Compound & Symmetry & Case & Method & Volume [Å³/atom] \\
\hline
Ni2Ti3Zn3 & P-62m & - & r²SCAN+rVV10 & 14.1 \\
TaV & Pm-3m & 1 + 1 superlattice & PET-OMAD-S (machine-learned potential) & 15.3 \\
Cd4HgSeTe4 & R3m & +1.5% equibiaxial strain in (0001) & Stillinger-Weber (force field) & 33.2 \\
Li2NaO4V & I-42m & - & r2SCAN meta-GGA & 11.3 \\